{"formula": "GaAs (gallium monoarsenide)", "sg": "F-43m, #216", "case": "Ga-site Ge at a perfect (undissociated) screw dislocation, Burgers vector 1/2⟨110⟩, line along ⟨110⟩, core structure: glide set, reconstructed with a double period, one defect per 16.0 Å of line", "xc": "DFT (r2SCAN)", "shortest interatomic distance to Ge at the core in charge state +1 [Å]": 2.44, "Loewdin partial charge of the germanium atom at the dislocation core, for overall defect charge +1 [e]": 0.13, "distance from the dislocation core center to the most stable site, q = +1 [Å]": 1.3, "ΔV/V (Voronoi) of its most favorable site in the clean core (q = +1) [%]": 5.3}
{"formula": "AlN (aluminium nitride)", "sg": "P63mc, #186", "case": "Ge substituting for Al at an a-type threading edge dislocation (TED), Burgers vector 1/3⟨11-20⟩, line along [0001], glide plane (1-100), core structure: 4 ring, one defect per 10.0 Å of line", "xc": "DFT (r2SCAN)", "shortest interatomic distance to Ge at the core in charge state -1 [Å]": 1.87, "Loewdin partial charge of the germanium atom at the dislocation core, for overall defect charge -1 [e]": 0.75, "distance from the dislocation core center to the most stable site, q = -1 [Å]": 2.5, "ΔV/V (Voronoi) of its most favorable site in the clean core (q = -1) [%]": 12.4}